Calculated properties

cubic RaSrMgMoO₆ (#216); DFT-HSE06; lowest zone-center optical phonon frequency (negative if imaginary) 52.06 cm⁻¹